DFT (r2SCAN) predicts that Ca3Cu2O4Cl2 (I4/mmm) (under uniaxial strain of +2.4% in the [001] direction) has an average transverse strain of -0.217 %.
DFT-PBE gives Fe3GeS4O (P-6m2) (on the lattice of V3GeS4O) a density of electronic states g(E) within roughly 0.2 eV on either side of the Fermi level of 1.014 states/eV per atom, a spin polarization around the Fermi energy of -49.87 % and a largest local spin magnetic moment μ_spin of 3.325 μ_B.
MACE-MPA-0+D3(BJ) (machine-learned potential) gives LaLuS3 (P21/m) a frequency of the lowest Γ-point optical mode (negative values denote imaginary frequencies) of 55.15 1/cm.
MACE-MPA-0+D3(BJ) (machine-learned potential) gives RbScH4 (I-4m2) a frequency of the lowest Γ-point optical mode (negative values denote imaginary frequencies) of -232.7 1/cm.